{"compound": "CsCaCO3F", "space_group": "P-62m", "method": "DFT (PBEsol)", "theoretical max. energy gap near E_F [eV]": 4.620, "theoretical ε(lowest unoccupied) − ε(highest occupied) [eV]": 4.620}